Formula  Symmetry  System  Functional  Remark  Specific surface energy [J/m²]
MoVN₂ (11-20) surface  P-6m2  7.0 Å thick  r²SCAN+D3(BJ)-ATM  -  3.1
CrMo₄Ta₃ (110) surface  P4/mmm  4.5 Å thick  hybrid DFT (HSE06)  doubtful: it includes the strain energy of another functional's geometry  3.0
InCuY₄ (010) surface  P2₁/m  7.0 Å thick  DFT-LDA  doubtful: it includes the strain energy of another functional's geometry  1.3
Ir₄Mn (001) surface  I4/m  3.8 Å thick  DFT (PBEsol)  not the ground state  3.2
ScSe₂ (001) surface  C2/m  20.9 Å thick  BLYP  doubtful: it includes the strain energy of another functional's geometry  0.2
AlNiRuNb (100) surface  I-4m2  4.0 Å thick  r²SCAN+rVV10  -  2.6
InCuLa (10-10) surface  P-62m  12.9 Å thick  AM05  doubtful: it includes the strain energy of another functional's geometry  1.3
InZnAgTe₃ (010) surface  Cm  4.5 Å thick  vdW-DF3-opt1  doubtful: it includes the strain energy of another functional's geometry  0.3